First-principles data

At the r²SCAN level, Zr$_{3}$RuZn$_{2}$ (space group No. 123) shows a lattice parameter along the a axis of 3.298 Å, a lattice constant c of 9.926 Å, a D$_{calc}$ of 7.777 g/cm3 and an average nearest-neighbour interatomic distance of 2.849 Å. At the r²SCAN level, Ge$_{2}$Sn$_{4}$SiC (space group No. 38) (+0.8% [100] uniaxial strain) shows a lattice parameter along the a axis of 4.158 Å, a b of 8.251 Å, a lattice constant c of 11.75 Å, a D$_{calc}$ of 5.438 g/cm3, an average nearest-neighbour interatomic distance of 2.338 Å and a shortest Ge nearest-neighbour distance of 2.071 Å. According to r²SCAN, Ga2AlN2As (space group P3m1) (at 6 GPa) has a lattice parameter along the a axis of 3.353 Å, a lattice constant c of 16.89 Å, a D$_{calc}$ of 5.441 g/cm3, an average nearest-neighbour interatomic distance of 1.998 Å, a shortest Ga nearest-neighbour distance of 1.932 Å and a longest Ga bond length in the first coordination shell of 2.008 Å. Measurements on Fe3Ge (Pm-3m) find a = 3.66 Å (cubic L1_2 (ε1)). According to r²SCAN, L12 Fe$_{3}$Ge has a lattice parameter along the a axis of 3.663 Å, a D$_{calc}$ of 8.112 g/cm3 and an average nearest-neighbour interatomic distance of 2.590 Å.